Computed values

Within r²SCAN+rVV10 with HSE06 band edges, a cubic RbAu (110)/tetragonal SnO2 (110) junction, lattice match 2 is found to have a valence band offset of RbAu with respect to SnO2 of 3.01 eV and a conduction band offset of RbAu with respect to SnO2 of 0.336 eV.
tetragonal ZrAl3 (101) on a cubic CoSi2 (110) substrate was studied in r²SCAN+rVV10, where its interfacial work of separation equals 3.16 J m⁻², its shortest interatomic distance across the interface equals 2.23 Å and its work function difference (ZrAl3 minus CoSi2) equals -0.750 eV.